{"compound": "gas-phase reaction Mg(dmap)2 + H2O → Mg(OH)(dmap) + Hdmap", "system": "dmap: 1-dimethylamino-2-propoxo", "method": "PBE0-D3(BJ)", "magnitude of the imaginary frequency at the transition state [1/cm]": 605, "d_TS(O-H), breaking bond [Å]": 1.167, "d_TS(Mg-O), breaking bond [Å]": 2.085, "interatomic distance between oxygen and hydrogen in the transition state, for the bond that forms [Å]": 1.262, "interatomic distance between magnesium and oxygen in the transition state, for the bond that forms [Å]": 2.027}
{"compound": "gas-phase reaction AlH2Br → AlBr + H2", "method": "PBE0-D3(BJ)", "absolute value of the TS imaginary frequency [1/cm]": 1311, "shortest Al-H distance in the transition state (breaking bond) [Å]": 1.586, "longest Al-H distance in the transition state (breaking bond) [Å]": 1.826, "H···H distance in the TS, forming bond [Å]": 1.408}